GaN covered by Ti<sub>0.7</sub>Ta<sub>0.3</sub>O<sub>1.56</sub>N<sub>0.39</sub> by r²SCAN with hybrid band edges (remark: a learned potential made the glass; this method failed a lab check: barrier for electrons) => ΔE<sub>c</sub> (insulator minus the semiconductor) 0.532 eV
ScNi/InGaP<sub>2</sub>(001) interface by r²SCAN with HSE06 band edges (remark: this method failed its lab check) => Schottky barrier to the conduction band 0.54 eV